We ran rVV10 on AlClS [P3m1] (+1.5% [1-100] uniaxial strain) and found that its softest optical mode frequency at q = 0 (negative if unstable) is 75.05 1/cm.
We ran LDA on SeSn [Fmm2] (at 1 GPa) and found that its softest optical mode frequency at q = 0 (negative if unstable) is 41.50 1/cm.
When Ga$_2$InP$_3$ [Cmc2$_1$] ((100)-plane biaxial strain: -2.4%) is calculated with GGA-PBEsol, the softest optical mode frequency at q = 0 (negative if unstable) is 48.61 1/cm.
We ran HSE on CdF$_6$Si [R-3] and found that its softest optical mode frequency at q = 0 (negative if unstable) is 95.63 1/cm.
When Zr2PtS2Se4 [P3m1] is calculated with rVV10, the softest optical mode frequency at q = 0 (negative if unstable) is 24.11 1/cm.
When SrCa4CdTe6 [C2/m] is calculated with PET-OMAD-S (machine-learned potential), the softest optical mode frequency at q = 0 (negative if unstable) is 51.80 1/cm.
When CrPt$_4$V [Pmmm] is calculated with SevenNet-l3i5 (machine-learned potential), the softest optical mode frequency at q = 0 (negative if unstable) is 52.58 1/cm.
When ScGe2 [Cmcm] (+2.4% uniaxial strain along [001]) is calculated with GGA-PBEsol, the softest optical mode frequency at q = 0 (negative if unstable) is 84.85 1/cm.
We ran GGA-PBEsol on VCrB2 [Amm2] (at 2.5 GPa) and found that its softest optical mode frequency at q = 0 (negative if unstable) is 278.7 1/cm.
We ran GGA-PBEsol on gupeiite (Fe$_3$Si) (-0.8% [001] uniaxial strain) and found that its softest optical mode frequency at q = 0 (negative if unstable) is 264.8 1/cm.
We ran GGA-PBEsol on CoSiTl [P2$_1$/m] and found that its softest optical mode frequency at q = 0 (negative if unstable) is 54.60 1/cm.
We ran r²SCAN on double perovskite Ba2ScTaO6 [Fm-3m] and found that its softest optical mode frequency at q = 0 (negative if unstable) is 112.5 1/cm, its average lattice thermal conductivity at 300 K is 7.556 W/(m·K) and its orientation-averaged phonon thermal conductivity at 300 K for isotopically pure material is 7.586 W/(m·K).
When CrMn2Ru [Fm-3m] is calculated with r²SCAN, the softest optical mode frequency at q = 0 (negative if unstable) is 138.2 1/cm.
When Mo$_2$W [Fd-3m] (in the WCr$_2$ lattice) is calculated with HSE, the softest optical mode frequency at q = 0 (negative if unstable) is 131.1 1/cm.
We ran GGA-PBEsol on Ca$_3$Nb$_2$O$_8$ [C2/m] and found that its softest optical mode frequency at q = 0 (negative if unstable) is 56.05 1/cm, its mean high-frequency relative permittivity is 3.557 and its orientationally averaged refractive index in the long-wavelength limit is 1.886.
When AsK$_2$Mg$_2$P [P4mm] is calculated with r²SCAN, the softest optical mode frequency at q = 0 (negative if unstable) is 101.4 1/cm, the average lattice thermal conductivity at 300 K is 4.164 W/(m·K), the in-plane (⊥ c) lattice thermal conductivity at 300 K is 5.340 W/(m·K), the c-axis lattice thermal conductivity at 300 K is 1.813 W/(m·K) and the orientation-averaged phonon thermal conductivity at 300 K for isotopically pure material is 4.224 W/(m·K).
We ran MACE-MPA-0 (machine-learned potential) on Co$_2$Ge$_2$Ni [R3m] (at 4 GPa) and found that its softest optical mode frequency at q = 0 (negative if unstable) is 130.6 1/cm.
When Eu$_2$FeH$_6$ [Fm-3m] ((001)-plane biaxial strain: -0.5%) is calculated with r²SCAN, the softest optical mode frequency at q = 0 (negative if unstable) is 104.9 1/cm.
We ran PET-OMAD-S+D3(BJ) (machine-learned potential) on β-O$_2$Pt (-4.5% [001] uniaxial strain) and found that its softest optical mode frequency at q = 0 (negative if unstable) is 179.0 1/cm.
When SSe$_3$Sn$_3$Te$_2$ [P3m1] is calculated with r²SCAN+D3(BJ), the softest optical mode frequency at q = 0 (negative if unstable) is 16.92 1/cm.
We ran r²SCAN on Ge$_6$PbSi [I-4] ((001)-plane biaxial strain: +3%) and found that its softest optical mode frequency at q = 0 (negative if unstable) is 65.18 1/cm.
We ran MACE-MPA-0 (machine-learned potential) on AgCuIn [P2$_1$/m] and found that its softest optical mode frequency at q = 0 (negative if unstable) is 56.48 1/cm.
When ZnPbAs2 [I-42d] is calculated with GGA-PBEsol (remark: metallic, and in good metals electrons carry most of the heat; the lattice part leaves out scattering by electrons, so may be too high), the softest optical mode frequency at q = 0 (negative if unstable) is 45.64 1/cm, the average lattice thermal conductivity at 300 K is 7.571 W/(m·K), the in-plane (⊥ c) lattice thermal conductivity at 300 K is 7.571 W/(m·K), the c-axis lattice thermal conductivity at 300 K is 7.571 W/(m·K) and the orientation-averaged phonon thermal conductivity at 300 K for isotopically pure material is 7.616 W/(m·K).
We ran PET-OMAD-S (machine-learned potential) on L12 Ni$_3$Sn and found that its softest optical mode frequency at q = 0 (negative if unstable) is 146.8 1/cm.
We ran LDA on corundum-type In$_2$S$_3$ and found that its softest optical mode frequency at q = 0 (negative if unstable) is 63.85 1/cm.
When GaNbO$_4$ [C2/m] ((001)-plane biaxial strain: +1.5%) is calculated with r²SCAN, the softest optical mode frequency at q = 0 (negative if unstable) is 99.02 1/cm, the mean high-frequency relative permittivity is 4.245 and the orientationally averaged refractive index in the long-wavelength limit is 2.060.
When Ag$_4$InY [F-43m] is calculated with SevenNet-l3i5 (machine-learned potential), the softest optical mode frequency at q = 0 (negative if unstable) is -30.90 1/cm.
When S$_6$Sn$_2$Zr [R-3] is calculated with HSE06+D3(BJ), the softest optical mode frequency at q = 0 (negative if unstable) is 10.96 1/cm.
We ran GGA-PBEsol on Ga$_4$InPSb$_4$ [R3m] and found that its softest optical mode frequency at q = 0 (negative if unstable) is 29.29 1/cm.
When Cd3ZnTe4 [Amm2] is calculated with GGA-PBEsol, the softest optical mode frequency at q = 0 (negative if unstable) is 27.72 1/cm.
We ran PET-MAD-S 1.6+D3(BJ) (machine-learned potential) on Cl$_4$Si [C2/c] (at 3 GPa) and found that its softest optical mode frequency at q = 0 (negative if unstable) is 66.24 1/cm.
We ran r²SCAN on AgCuIn$_2$S$_4$ [I-4] and found that its softest optical mode frequency at q = 0 (negative if unstable) is 47.61 1/cm.